Relaxed structures from a DFT study of CH3C(CH)C(CH)CH3 adsorbed on Al/Ru-terminated RuAl(110)

They can include metastable forms and reference structures, such as a clean host or a free molecule. Learned potentials proposed many of the starting structures, and made any amorphous part.

A slab (Al32C6H8Ru32), relaxed in rev-vdW-DF2 with the first 32 atoms held:
78
Lattice="10.3674 0 0 -3.4558 9.7744 0 0 0 25" pbc="T T F"
Ru 0.864 1.222 6
Al 3.456 1.222 6
Ru 6.048 1.222 6
Al 8.639 1.222 6
Al 0 3.665 6
Ru 2.592 3.665 6
Al 5.184 3.665 6
Ru 7.776 3.665 6
Ru -0.864 6.109 6
Al 1.728 6.109 6
Ru 4.32 6.109 6
Al 6.912 6.109 6
Al -1.728 8.553 6
Ru 0.864 8.553 6
Al 3.456 8.553 6
Ru 6.048 8.553 6
Al 0 0 8.116
Ru 2.592 0 8.116
Al 5.184 0 8.116
Ru 7.776 0 8.116
Ru -0.864 2.444 8.116
Al 1.728 2.444 8.116
Ru 4.32 2.444 8.116
Al 6.912 2.444 8.116
Al -1.728 4.887 8.116
Ru 0.864 4.887 8.116
Al 3.456 4.887 8.116
Ru 6.048 4.887 8.116
Ru -2.592 7.331 8.116
Al 0 7.331 8.116
Ru 2.592 7.331 8.116
Al 5.184 7.331 8.116
Ru 0.86 1.225 10.208
Al 3.455 1.244 10.2
Ru 6.049 1.209 10.215
Al 8.632 1.23 10.207
Al 5.177 3.643 10.232
Al -0.011 3.669 10.207
Ru 2.596 3.667 10.214
Ru 7.765 3.673 10.217
Ru -0.851 6.112 10.215
Al 1.742 6.112 10.2
Ru 4.339 6.095 10.217
Al 6.93 6.123 10.232
Al -1.749 8.546 10.2
Al 3.458 8.538 10.2
Ru 6.048 8.548 10.214
Ru 0.841 8.569 10.242
Al 10.305 0.058 12.312
Al 1.653 2.484 12.312
Ru 9.455 2.478 12.297
Ru 0.892 4.888 12.29
Ru 6.066 4.874 12.291
Al 0.114 7.293 12.322
Ru 2.693 7.259 12.293
Al 1.802 9.68 12.322
Ru 4.328 9.747 12.29
Ru 2.498 0.066 12.393
Ru 4.27 2.337 12.388
Al 6.872 2.422 12.36
Al 3.498 4.8 12.369
Al -1.721 4.931 12.36
Al 5.281 7.32 12.369
Ru -2.508 7.413 12.388
C 3.871 0.68 13.796
C -1.079 8.342 13.796
H 4.089 1.783 14.176
H -2.046 7.769 14.176
C -0.12 8.377 14.849
C 0.702 9.539 14.848
H 5.66 1.004 15.766
H -0.795 6.552 15.771
C 5.145 0.05 15.942
C -0.061 7.351 15.943
H 0.938 6.887 15.994
H 2.454 9.033 15.999
H 4.653 0.097 16.928
H -0.261 7.801 16.929

A slab (Al32C6H8Ru32), relaxed in rev-vdW-DF2 with the first 32 atoms held:
78
Lattice="10.3674 0 0 -3.4558 9.7744 0 0 0 25" pbc="T T F"
Ru 0.864 1.222 6
Al 3.456 1.222 6
Ru 6.048 1.222 6
Al 8.639 1.222 6
Al 0 3.665 6
Ru 2.592 3.665 6
Al 5.184 3.665 6
Ru 7.776 3.665 6
Ru -0.864 6.109 6
Al 1.728 6.109 6
Ru 4.32 6.109 6
Al 6.912 6.109 6
Al -1.728 8.553 6
Ru 0.864 8.553 6
Al 3.456 8.553 6
Ru 6.048 8.553 6
Al 0 0 8.116
Ru 2.592 0 8.116
Al 5.184 0 8.116
Ru 7.776 0 8.116
Ru -0.864 2.444 8.116
Al 1.728 2.444 8.116
Ru 4.32 2.444 8.116
Al 6.912 2.444 8.116
Al -1.728 4.887 8.116
Ru 0.864 4.887 8.116
Al 3.456 4.887 8.116
Ru 6.048 4.887 8.116
Ru -2.592 7.331 8.116
Al 0 7.331 8.116
Ru 2.592 7.331 8.116
Al 5.184 7.331 8.116
Ru 0.865 1.226 10.201
Al 3.473 1.229 10.227
Ru 6.052 1.211 10.202
Al 8.649 1.209 10.197
Al 0 3.658 10.246
Ru 2.592 3.665 10.222
Al 5.184 3.673 10.246
Ru 7.776 3.665 10.248
Ru -0.869 6.119 10.202
Al 1.71 6.102 10.227
Ru 4.319 6.105 10.201
Al 6.902 6.122 10.197
Al 3.446 8.535 10.21
Al -1.718 8.57 10.21
Ru 0.864 8.553 10.2
Ru 6.048 8.553 10.192
Al 0.029 0.043 12.32
Ru 2.62 0.016 12.304
Al 7.013 2.296 12.299
Al 1.809 2.423 12.278
Al 3.375 4.908 12.278
Al 8.538 5.035 12.299
Ru 2.564 7.315 12.304
Al 5.154 7.288 12.32
Al -0.019 7.352 12.341
Ru 7.732 7.418 12.28
Ru 4.363 9.687 12.28
Al 1.746 9.753 12.341
Ru -0.842 2.414 12.396
Ru 4.454 2.464 12.409
Ru 0.729 4.866 12.409
Ru 6.026 4.917 12.397
C 5.839 3.367 13.781
C -0.656 3.963 13.781
C 8.461 3.295 14.15
C 7.09 4.035 14.15
H 5.055 3.352 14.567
H 0.128 3.979 14.566
H 9.468 1.754 15.312
H 6.087 5.579 15.312
H 7.692 1.726 15.45
C 8.572 2.385 15.38
C 6.978 4.942 15.383
H 7.861 5.597 15.458
H 8.639 2.975 16.311
H 6.903 4.35 16.311

A slab (Al32C6H8Ru32), relaxed in rev-vdW-DF2 with the first 32 atoms held:
78
Lattice="10.3674 0 0 -3.4558 9.7744 0 0 0 25" pbc="T T F"
Ru 0.864 1.222 6
Al 3.456 1.222 6
Ru 6.048 1.222 6
Al 8.639 1.222 6
Al 0 3.665 6
Ru 2.592 3.665 6
Al 5.184 3.665 6
Ru 7.776 3.665 6
Ru -0.864 6.109 6
Al 1.728 6.109 6
Ru 4.32 6.109 6
Al 6.912 6.109 6
Al -1.728 8.553 6
Ru 0.864 8.553 6
Al 3.456 8.553 6
Ru 6.048 8.553 6
Al 0 0 8.116
Ru 2.592 0 8.116
Al 5.184 0 8.116
Ru 7.776 0 8.116
Ru -0.864 2.444 8.116
Al 1.728 2.444 8.116
Ru 4.32 2.444 8.116
Al 6.912 2.444 8.116
Al -1.728 4.887 8.116
Ru 0.864 4.887 8.116
Al 3.456 4.887 8.116
Ru 6.048 4.887 8.116
Ru -2.592 7.331 8.116
Al 0 7.331 8.116
Ru 2.592 7.331 8.116
Al 5.184 7.331 8.116
Ru 0.869 1.213 10.213
Al 3.454 1.226 10.209
Ru 6.044 1.217 10.207
Al 8.631 1.221 10.22
Al 0.004 3.658 10.211
Ru 2.585 3.669 10.205
Al 5.186 3.657 10.22
Ru 7.777 3.667 10.213
Ru -0.862 6.112 10.229
Al 1.735 6.099 10.246
Ru 4.31 6.111 10.213
Al 6.904 6.11 10.211
Ru 6.054 8.548 10.205
Al -1.74 8.556 10.247
Ru 0.88 8.574 10.177
Al 3.461 8.552 10.209
Al 0.067 7.424 12.19
Al 10.307 0.029 12.277
Ru 4.282 2.409 12.305
Al 1.698 2.454 12.32
Ru 9.481 2.465 12.298
Al 3.503 4.84 12.277
Ru 6.075 4.873 12.298
Al 5.204 7.305 12.32
Ru 4.3 9.727 12.305
Al 5.192 0.012 12.353
Al 6.896 2.42 12.359
Al -1.707 4.917 12.361
Ru 0.872 4.91 12.428
Ru -2.572 7.345 12.428
Ru 2.552 7.338 12.408
Ru -0.844 9.739 12.408
C 1.3 6.421 13.82
C -1.289 8.251 13.82
C -0.008 5.972 14.275
C -1.276 6.869 14.276
H 2.112 6.284 14.563
H -1.688 8.972 14.563
H 0.976 4.388 15.367
H 7.271 7.266 15.369
H -0.787 4.317 15.49
C 0.071 5.003 15.457
H 7.797 5.582 15.497
C -2.214 6.621 15.46
H 0.116 5.548 16.417
H -1.714 6.85 16.418

A slab (Al32C6H8Ru32), relaxed in rev-vdW-DF2 with the first 32 atoms held:
78
Lattice="10.3674 0 0 -3.4558 9.7744 0 0 0 25" pbc="T T F"
Ru 0.864 1.222 6
Al 3.456 1.222 6
Ru 6.048 1.222 6
Al 8.639 1.222 6
Al 0 3.665 6
Ru 2.592 3.665 6
Al 5.184 3.665 6
Ru 7.776 3.665 6
Ru -0.864 6.109 6
Al 1.728 6.109 6
Ru 4.32 6.109 6
Al 6.912 6.109 6
Al -1.728 8.553 6
Ru 0.864 8.553 6
Al 3.456 8.553 6
Ru 6.048 8.553 6
Al 0 0 8.116
Ru 2.592 0 8.116
Al 5.184 0 8.116
Ru 7.776 0 8.116
Ru -0.864 2.444 8.116
Al 1.728 2.444 8.116
Ru 4.32 2.444 8.116
Al 6.912 2.444 8.116
Al -1.728 4.887 8.116
Ru 0.864 4.887 8.116
Al 3.456 4.887 8.116
Ru 6.048 4.887 8.116
Ru -2.592 7.331 8.116
Al 0 7.331 8.116
Ru 2.592 7.331 8.116
Al 5.184 7.331 8.116
Ru 0.88 1.208 10.219
Al 3.466 1.211 10.203
Ru 6.053 1.221 10.215
Al 8.637 1.237 10.206
Al 0.007 3.658 10.21
Ru 2.598 3.661 10.212
Al 5.186 3.66 10.227
Ru 7.774 3.674 10.21
Ru -0.86 6.102 10.219
Al 1.741 6.101 10.199
Ru 4.321 6.094 10.187
Al 6.929 6.121 10.211
Al 3.45 8.547 10.216
Ru 0.86 8.551 10.206
Ru 6.044 8.559 10.226
Al -1.736 8.534 10.272
Al 0.025 7.307 12.244
Ru 7.739 0.046 12.298
Al 10.328 0.082 12.274
Ru 4.272 2.407 12.303
Ru 9.449 2.499 12.293
Al -1.711 4.932 12.341
Ru 0.908 4.876 12.295
Ru 6.069 4.94 12.301
Ru 2.599 7.295 12.301
Al 5.146 7.33 12.288
Al 1.72 9.751 12.321
Al 1.687 2.442 12.351
Al 6.853 2.486 12.351
Al 3.505 4.864 12.35
Ru -0.877 9.767 12.435
Ru 7.715 7.363 12.531
C -1.16 8.144 13.806
C 6.609 8.501 13.943
H -0.375 7.553 14.338
H 5.545 8.463 14.278
C -1.56 9.314 14.566
C -2.997 9.428 14.697
H 0.386 9.691 15.429
H 0.153 1.647 15.461
H 9.114 0.568 15.632
C 2.784 0.109 15.652
C -0.157 0.609 15.675
H 2.657 1.197 15.752
H -0.909 9.426 16.63
H 0.171 0.383 16.703

A slab (Al32C6H8Ru32), relaxed in rev-vdW-DF2 with the first 32 atoms held:
78
Lattice="10.3674 0 0 -3.4558 9.7744 0 0 0 25" pbc="T T F"
Ru 0.864 1.222 6
Al 3.456 1.222 6
Ru 6.048 1.222 6
Al 8.639 1.222 6
Al 0 3.665 6
Ru 2.592 3.665 6
Al 5.184 3.665 6
Ru 7.776 3.665 6
Ru -0.864 6.109 6
Al 1.728 6.109 6
Ru 4.32 6.109 6
Al 6.912 6.109 6
Al -1.728 8.553 6
Ru 0.864 8.553 6
Al 3.456 8.553 6
Ru 6.048 8.553 6
Al 0 0 8.116
Ru 2.592 0 8.116
Al 5.184 0 8.116
Ru 7.776 0 8.116
Ru -0.864 2.444 8.116
Al 1.728 2.444 8.116
Ru 4.32 2.444 8.116
Al 6.912 2.444 8.116
Al -1.728 4.887 8.116
Ru 0.864 4.887 8.116
Al 3.456 4.887 8.116
Ru 6.048 4.887 8.116
Ru -2.592 7.331 8.116
Al 0 7.331 8.116
Ru 2.592 7.331 8.116
Al 5.184 7.331 8.116
Ru 0.878 1.222 10.205
Al 3.467 1.224 10.215
Ru 6.056 1.216 10.226
Al 8.64 1.23 10.203
Al 0.009 3.666 10.201
Ru 2.597 3.662 10.209
Al 5.186 3.654 10.215
Ru 7.77 3.669 10.216
Ru -0.881 6.121 10.216
Al 1.73 6.101 10.201
Ru 4.324 6.096 10.205
Al 6.902 6.103 10.243
Al 3.448 8.55 10.203
Ru 6.057 8.546 10.21
Al -1.725 8.564 10.243
Ru 0.859 8.556 10.216
Ru 7.719 0.04 12.286
Al 10.294 0.057 12.257
Ru -0.842 2.45 12.29
Al 1.756 2.401 12.349
Ru 4.324 2.441 12.315
Ru 0.916 4.85 12.295
Al -1.65 4.868 12.272
Al 3.505 4.874 12.349
Al 0.045 7.263 12.271
Ru 2.594 7.309 12.29
Al 5.106 7.382 12.257
Al 6.912 2.487 12.386
Ru 6.108 4.932 12.45
Ru -0.885 9.702 12.449
Al 1.687 9.76 12.386
Ru 7.706 7.381 12.494
C 7.482 5.744 13.852
C -1.19 8.136 13.851
H 8.343 5.221 14.342
H -0.41 7.497 14.341
C 7.065 6.957 14.581
C -2.472 8.127 14.582
H 5.127 7.842 15.129
H 6.427 9.671 15.129
H 1.223 0.413 15.173
H 5.19 6.059 15.157
C 5.766 6.972 15.353
C -2.912 9.346 15.359
H 5.999 7.012 16.433
H -2.882 9.105 16.437
